According to r2SCAN, Sc3Ni2Zn (P4/mmm, No. 123) (remark: doubtful) has a DOS within ~0.2 eV of EF of 0.650 states/eV per atom. According to HSE06, SrRhZn (P-6m2) has a Debye temperature ΘD from the average sound velocity of 230.6 K. According to PET-OMat-S (machine-learned potential), BaAu2Ga2 (I4/mmm) (+2.25% uniaxial strain along [001]) (remark: without LO-TO splitting) has a highest phonon wavenumber at q = 0 (without LO–TO splitting) of 145 1/cm. At the AM05 level, Ba2Nb2O7 (C2/m, No. 12) shows a harmonic average of the effective mass of holes over crystal directions of 2.712 mₑ. At the PBEsol level, CaAg2GeS4 (I222) (+0.75% uniaxial strain along [100]) (remark: without LO-TO splitting) shows a highest phonon wavenumber at q = 0 (without LO–TO splitting) of 382 1/cm. According to PBEsol, SrPt2Cu3 (P6/mmm, No. 191) has an E_form of -0.32 eV per atom. At the HSE06 level, Ti2Ta (Cmcm) (remark: doubtful: the k-mesh, or the interpolation on it, may be too coarse) shows a DOS within ~0.2 eV of EF of 0.861 states/eV per atom. According to r2SCAN+D4, ordered Ga0.5Al0.5As0.5Sb0.5 (P3m1, No. 156) (under biaxial strain of -2.4% in the (0001) plane) has a volume per atom of 24.6 Å³ per atom.